Computed values

TiCd in P4/nmm, (100) surface, 7.2 Å film / r2SCAN meta-GGA (remark: doubtful: it includes the strain energy of another functional's geometry) / surface energy per unit area 1.57 J m⁻²
tin monophosphide (SnP) in P3̄m1, (112̄0) surface plane, 4.2 Å thick / MACE-MPA-0 (machine-learned potential) / surface energy per unit area 0.40 J m⁻²
TaYC₂(112̄0) in R3̄m, 6.5 Å thick / r2SCAN meta-GGA / surface energy per unit area 2.37 J m⁻²
WGeSi(001) in Cmcm, 9.2 Å thick / PW91 (remark: doubtful: it includes the strain energy of another functional's geometry) / surface energy per unit area 1.81 J m⁻²
MnCdSeTe(112̄0) in R3m, 6.5 Å thick / DFT (PBE) (remark: not the ground state; doubtful: it includes the strain energy of another functional's geometry) / surface energy per unit area 0.27 J m⁻²
Al₂CuIr(101̄0) in P6₃mc, 3.6 Å thick / DFT (PBEsol) / surface energy per unit area 2.29 J m⁻²
HfNb2Zr3C3N3 in P31m, (10-10) surface, 14.3 Å film / DFT (PBE) / surface energy per unit area 2.81 J m⁻²
SnGeTe₂(010) in Cm, 4.3 Å thick / DFT-LDA / surface energy per unit area 0.34 J m⁻²
calcium carbide (CaC₂) in I4/mmm, (001) surface plane, 15.8 Å thick / DFT (PBEsol) / surface energy per unit area 0.72 J m⁻²
tungsten (W), (111) surface plane, 14.6 Å thick / r²SCAN+rVV10 (remark: doubtful: it includes the strain energy of another functional's geometry) / surface energy per unit area 4.14 J m⁻²; vs experiment: W (bcc, Im-3m): mean surface energy = 2.8 J/m²
PdPtGeSi(100) in Pmn2₁, 3.6 Å thick / DFT-LDA (remark: doubtful: it includes the strain energy of another functional's geometry) / surface energy per unit area 1.31 J m⁻²
HfZrN2 in P4/mmm, (110) surface, 9.1 Å film / DFT (PBEsol) (remark: doubtful: it includes the strain energy of another functional's geometry) / surface energy per unit area 1.75 J m⁻²
MnTaSi₄(100) in C2/m, 3.9 Å thick / DFT (PBE) / surface energy per unit area 1.76 J m⁻²
monoclinic titanium monoxide(010), 8.3 Å thick / DFT (PBEsol) / surface energy per unit area 1.35 J m⁻²
cristobalite-like germanium diselenide(110) in I4̄2d, 6.1 Å thick / DFT (PBEsol) / surface energy per unit area 0.48 J m⁻²
zinc-blende cadmium sulphide(110) in F4̄3m, 14.6 Å thick / PET-OMat-S+D3(BJ) (machine-learned potential) / surface energy per unit area 0.56 J m⁻²
strontium gallium tantalate (Sr₂GaTaO₆) in I4/m, (100) surface plane, 8.3 Å thick / DFT (PBEsol) / surface energy per unit area 1.34 J m⁻²
NiCoGeSi(010) in P2₁/m, 6.5 Å thick / DFT (PBEsol) / surface energy per unit area 2.08 J m⁻²
Ti₂SO(010) in Imm2, 9.2 Å thick / SevenNet-0+D3(BJ) (machine-learned potential) / surface energy per unit area 1.93 J m⁻²
Pt2GeSi in Pmn21, (100) surface, 7.3 Å film / DFT (PBE) (remark: doubtful: it includes the strain energy of another functional's geometry) / surface energy per unit area 1.34 J m⁻²
L10 AuAg in P4/mmm, (101) surface, 12.0 Å film / MACE-MPA-0 (machine-learned potential) / surface energy per unit area 0.67 J m⁻²
In2O3 in P3121, (0001) surface, 9.8 Å film / DFT (PBE) (remark: doubtful: it includes the strain energy of another functional's geometry) / surface energy per unit area 1.14 J m⁻²
GaAl2 in C2/m, (100) surface, 7.0 Å film / DFT (PBE) (remark: doubtful: it includes the strain energy of another functional's geometry) / surface energy per unit area 0.57 J m⁻²
Al₃GaAs₃Sb(010) in Cm, 10.2 Å thick / DFT-LDA / surface energy per unit area 0.80 J m⁻²
In₄Au(001) in Ccce, 12.8 Å thick / DFT (PBEsol) / surface energy per unit area 0.73 J m⁻²
NiPtGe₂(100) in Pmn2₁, 5.4 Å thick / DFT (PBEsol) / surface energy per unit area 1.51 J m⁻²
rock-salt RbBr in Fm-3m, (110) surface, 14.5 Å film / DFT (PBE) (remark: doubtful: it includes the strain energy of another functional's geometry) / surface energy per unit area 0.19 J m⁻²
HgGeNAs(112̄0) in P3m1, 7.7 Å thick / PET-OMat-S (machine-learned potential) / surface energy per unit area 0.30 J m⁻²
VTiO₄(100) in Cmmm, 6.4 Å thick / DFT (PBEsol) (remark: doubtful: it includes the strain energy of another functional's geometry) / surface energy per unit area 0.42 J m⁻²
titanium (Ti) in P6/mmm, (0001) surface plane, 4.7 Å thick / MEAM (force field) / surface energy per unit area 2.17 J m⁻²; vs experiment: Ti (phase not stated): mean surface energy = 1.7 J/m² (high temperature, printed temperature unit doubtful)
cuprostibite (dicopper antimonide), (100) surface plane, 4.0 Å thick / DFT (PBEsol) / surface energy per unit area 0.88 J m⁻²
rhombohedral Sb in R-3m, (11-20) surface, 10.8 Å film / DFT (PBE) (remark: doubtful: it includes the strain energy of another functional's geometry) / surface energy per unit area 0.36 J m⁻²